Computed values

YNiGe [P6_3/mmc] (on the lattice of LaNiGe) was studied in DFT (PBEsol), where its D(E) averaged from about 0.2 eV below to about 0.2 eV above E_F equals 0.964 states/eV per atom and its highest spin magnetic moment among all atomic sites equals 0.000 Bohr magnetons.

GaB3N2Sb2 [Pm] was studied in rev-vdW-DF2, where its D(E) averaged from about 0.2 eV below to about 0.2 eV above E_F equals 0.263 states/eV per atom.

Within rMS-RPBEl, Ta5WMn4 [P4/mmm] (at 12 GPa) is found to have a D(E) averaged from about 0.2 eV below to about 0.2 eV above E_F of 0.486 states/eV per atom.

Within DFT (r2SCAN), CuO [P42/mmc] (+1.5% biaxial strain in the (110) plane) is found to have a D(E) averaged from about 0.2 eV below to about 0.2 eV above E_F of 0.548 states/eV per atom, a mean Fermi velocity ⟨v_F⟩ of 3.022 10⁵ m/s, an E(ε) − E(0) of 1.825 meV per atom and an average in-plane normal stress (+ tensile, − compressive) of 1.970 GPa.

Au5Sn [R32] (-4.5% biaxial strain in the (11-20) plane, other dimensions held) was studied in DFT (PBEsol), where its D(E) averaged from about 0.2 eV below to about 0.2 eV above E_F equals 0.258 states/eV per atom and its average in-plane normal stress (+ tensile, − compressive) equals -19.07 GPa.

Within SCAN+rVV10, ordered LuTe0.5S0.5 [R3m] is found to have a D(E) averaged from about 0.2 eV below to about 0.2 eV above E_F of 0.145 states/eV per atom and a relative energy vs. the R-3m polymorph of -37.14 meV per atom.

PbMoF6 [I4/m] was studied in DFT-LDA, where its D(E) averaged from about 0.2 eV below to about 0.2 eV above E_F equals 0.931 states/eV per atom, its spin polarisation near the Fermi level equals 100 %, its highest spin magnetic moment among all atomic sites equals 1.576 Bohr magnetons and its relative energy vs. the R-3m polymorph equals 92.76 meV per atom.

HfTi2V2N5 [R3m] was studied in DFT (PBEsol), where its D(E) averaged from about 0.2 eV below to about 0.2 eV above E_F equals 0.486 states/eV per atom.

Ta3Ru4Cu [Pmmm] (-2% uniaxial strain along [001]) was studied in DFT (PBEsol), where its D(E) averaged from about 0.2 eV below to about 0.2 eV above E_F equals 0.367 states/eV per atom, its E(ε) − E(0) equals 3.714 meV per atom and its uniaxial normal stress (compression negative) equals -4.118 GPa.

Within DFT (r2SCAN), ordered In0.5Ga0.5Bi [I-42d] (+3.6% biaxial strain in the (001) plane, other dimensions held) is found to have a D(E) averaged from about 0.2 eV below to about 0.2 eV above E_F of 0.074 states/eV per atom and an average in-plane normal stress (+ tensile, − compressive) of 2.641 GPa.

Within DFT (r2SCAN), Cu4ZnSn [C2/m] is found to have a D(E) averaged from about 0.2 eV below to about 0.2 eV above E_F of 0.243 states/eV per atom.

Within DFT (r2SCAN), Rh2Pt5 [C2/m] (+2% uniaxial strain along [100], other dimensions held) is found to have a D(E) averaged from about 0.2 eV below to about 0.2 eV above E_F of 1.836 states/eV per atom, an E(ε) − E(0) of 6.479 meV per atom and a uniaxial normal stress (compression negative) of 6.764 GPa.

InPd6Te [P4/mmm] (+2% uniaxial strain along [110], other dimensions held) was studied in DFT (r2SCAN), where its D(E) averaged from about 0.2 eV below to about 0.2 eV above E_F equals 0.464 states/eV per atom, its E(ε) − E(0) equals 4.172 meV per atom and its uniaxial normal stress (compression negative) equals 3.902 GPa.

Within TPSS, HfTa4C3N [Cm] (-0.5% uniaxial strain along [100]) is found to have a D(E) averaged from about 0.2 eV below to about 0.2 eV above E_F of 0.426 states/eV per atom.

Within hybrid DFT (HSE06), TiMo4In [F-43m] (on the lattice of TiFe4In) is found to have a D(E) averaged from about 0.2 eV below to about 0.2 eV above E_F of 0.559 states/eV per atom.

Within hybrid DFT (HSE06), Hf2Ti2IrCu [P4/mmm] (-2.4% biaxial strain in the (001) plane) is found to have a D(E) averaged from about 0.2 eV below to about 0.2 eV above E_F of 0.367 states/eV per atom.